{"formula": "monoclinic hafnia", "case": "substitutional W impurity at the Hf site, charge -1, spin 3/2, about C1 symmetry, nucleus: Hf with 7 O at 2.04 to 2.24 Å, 3.41 Å from the atom with the most spin", "xc": "r2SCAN on HSE06 geometries", "remark": "hardly checked against measurements for such a metal; the isotropic part lacks core polarization", "isotropic ¹⁷⁷Hf hyperfine coupling a [MHz]": 4.68, "axial ¹⁷⁷Hf hyperfine coupling b (A∥ = a + 2b) [MHz]": 0.11}